First-principles data

AlAs (F-43m) with C on 3.12% of the Al sites (6.8×10²⁰ cm⁻³), periodic array of neutral dopants, at the undoped r2SCAN lattice, no spin-orbit coupling
functional: TASK on r²SCAN geometries
remark: not checked against measurements
mean energy of the majority-spin C p level in the conduction band (above the valence band edge): 2.94 eV
bottom of the majority-spin C p level in the conduction band (above the valence band edge): 2.70 eV
top of the majority-spin C p level in the conduction band (above the valence band edge): 3.38 eV
filling of the majority-spin C p level in the conduction band: 0.0 %
share on C of the majority-spin C p level in the conduction band: 27 %